At the r2SCAN+rVV10 level, the reaction Zn-O-H* + AlMe3 → Zn-O-AlMe2* + CH4 (next cycle's ligand exchange; following O-H* + ZnMe2 → O-ZnMe* + CH4 and then O-ZnMe* + H2O → O-Zn(OH)* + CH4; the grafted Zn is bonded to one O and one OH of the surface) on α-cristobalite SiO$_{2}$(101) with a single-silanol density of 4.9 nm⁻² (cell area 1.63 nm²) (remark: not checked against measurements; includes a rearrangement after desorption) shows an energy required to desorb the gaseous product of -0.10 eV.